Simulation summary

1. AlxGa1−xN (x = 0.0625)/InxAl1−xN (x = 0.25), strained to GaN (10−10): HSE06 + SOC calculated band gap of Al0.0625Ga0.9375N 3.323 eV